First-principles data

hexagonal BN, complex formed by Si on the B site and Be on the B site, at the measured lattice, charge +1, spin 1/2, about C1 symmetry, nucleus: B with 3 N at 1.43 to 1.45 Å, 1.45 Å from the atom with the most spin by r2SCAN on HSE06 geometries -> ¹¹B nuclear quadrupole coupling eQV_zz/h 3.75 MHz, site spin magnetisation (Voronoi-cell integration) -0.015 electrons
MgO (Fm-3m, no. 225), complex formed by Sc on the Mg site and B on the Mg site, charge -1, spin 1/2, about Cs symmetry, nucleus: B with 1 O at 1.37 Å, 2 Mg at 2.33 Å and 1 Sc at 2.38 Å, part of the defect and with the most spin by HSE06 hybrid DFT -> ¹¹B nuclear quadrupole coupling eQV_zz/h 4.16 MHz, asymmetry parameter of the electric-field-gradient (EFG) tensor 0.23, site spin magnetisation (Voronoi-cell integration) 0.581 electrons, spin-up minus spin-down s occupation in the atom's PAW sphere 0.057 electrons, p-projected spin magnetization within the atom's PAW sphere 0.262 electrons
3C-CSi (F-43m, no. 216), complex formed by B on the Si site and B on the C site, 3C polytype, charge -1, spin 1/2, about C3v symmetry, nucleus: B with 3 C at 1.70 Å, part of the defect, 2.06 Å from the atom with the most spin by HSE06 hybrid DFT -> ¹¹B nuclear quadrupole coupling eQV_zz/h 1.93 MHz, asymmetry parameter of the electric-field-gradient (EFG) tensor 0.00, site spin magnetisation (Voronoi-cell integration) 0.222 electrons, spin-up minus spin-down s occupation in the atom's PAW sphere 0.008 electrons, p-projected spin magnetization within the atom's PAW sphere 0.121 electrons
cubic AsGa, complex formed by a Ga-on-As antisite defect and B on the Ga site, charge +1, spin 1/2, about Cs symmetry, nucleus: B with 1 Ga at 2.09 Å and 3 As at 2.14 to 2.16 Å, part of the defect, 2.09 Å from the atom with the most spin by r2SCAN on HSE06 geometries (remark: probably depends on the cell's size) -> ¹¹B nuclear quadrupole coupling eQV_zz/h -1.00 MHz, site spin magnetisation (Voronoi-cell integration) -0.006 electrons